DFT results

Pt9Cu3B5 (P-62m) by r2SCAN meta-GGA -> absorptive part of the interband relative permittivity at 3 eV 11, absorptive part of the interband relative permittivity at 5 eV 8.6